Computed values

[r2SCAN meta-GGA] La3LiB2O8 in P-3m1: La 5d PDOS per atom integrated over occupied states = 1.1, centre of gravity of the occupied La 5d states with respect to the top of the valence band = -2.39 eV, La 4f PDOS per atom integrated over occupied states = 0.2, centre of gravity of the occupied La 4f states with respect to the top of the valence band = -1.42 eV, B 2p PDOS per atom integrated over occupied states = 0.9, centre of gravity of the occupied B 2p states with respect to the top of the valence band = -4.23 eV
[r2SCAN meta-GGA] ordered RhGa0.5Al0.5 in P4/mmm: Rh 4d PDOS per atom integrated over occupied states = 8.5, mean energy of the filled rhodium 4d states measured from the Fermi level = -3.49 eV, Ga 4s PDOS per atom integrated over occupied states = 1.0, mean energy of the filled gallium 4s states measured from the Fermi level = -8.52 eV, Ga 4p PDOS per atom integrated over occupied states = 2.1, mean energy of the filled gallium 4p states measured from the Fermi level = -5.04 eV
[r2SCAN+rVV10] AgNbO(SeO3)2 in Cmcm: O 2p PDOS per atom integrated over occupied states = 4.8, centre of gravity of the occupied O 2p states with respect to the top of the valence band = -3.91 eV
[r2SCAN meta-GGA] Pt7Mg3 in C2/m: Pt 5d PDOS per atom integrated over occupied states = 9.1, mean energy of the filled platinum 5d states measured from the Fermi level = -3.25 eV